Q: What does DFT (LDA) give for tetragonal NiRh2YB (space group P4/mmm)?
A: The atomic volume is 13.4 A^3/atom.